First-principles data

We ran PBEsol on a Fe adatom on bare InP(110) (reactive adsorption included) (remark: the same calculation in r2SCAN+rVV10 missed its lab check; an atom lies within the surface; it reacts with the surface, and a lower structure may well be missing) and found that its adatom adsorption energy vs. free atom, sign chosen so that positive means bound is 4.29 eV.